Computed values

crystal; symmetry; functional; remark; excess enthalpy over a mechanical mixture of Fm-3m LiCl and Fm-3m LiI [meV per atom]
Li8I7Cl; Fm-3m; DFT-PBE; doubtful: it includes the strain energy of another functional's geometry; 24.04